Compound	Symmetry	System	Functional	Remark	Result
ceria (CeO2)	-	neutral Va_Ce center, calculated in a cell of 24 atoms	GGA-PBE	-	net spin moment of the cell 4 μB; largest spin moment on one atom 0.357 μB
MgZn2O3	P3m1	neutral Zn vacancy (site 2 of 2), under +0.75% of biaxial strain in the (0001) plane ({111} on the underlying cubic axes), 24-atom cell	GGA-PBE	-	net spin moment of the cell 1.997 μB; largest spin moment on one atom 0.369 μB
Cd2PI	P3m1	neutral Cd vacancy (4-fold site), 36-atom cell	HSE	doubtful	net spin moment of the cell 2 μB
Mg4SnSi3N8	#81	neutral H_i center, calculated in a cell of 32 atoms	GGA-PBEsol	-	net spin moment of the cell 0.926 μB; largest spin moment on one atom 0.193 μB
Au3NbSe3S	#160	W_Nb center, 1/4 substitution	r²SCAN	-	net spin moment of the cell 0.926 μB; largest spin moment on one atom 0.459 μB
Cd2Zn3Se3Te2	Cm	Bi substituting for Se (next to 4 Zn), 1 in 9	GGA-PBEsol	doubtful	net spin moment of the cell 0.376 μB; largest spin moment on one atom 0.081 μB
BaSrMgWO6	F-43m	neutral Mg-on-W antisite, 40-atom cell	GGA-PBE	-	net spin moment of the cell 4 μB; largest spin moment on one atom 0.434 μB
Fe3CoNi8	#47	Al_Ni center (site 2 of 5), with 12.5% aluminum	GGA-PBEsol	doubtful	net spin moment of the cell 13.39 μB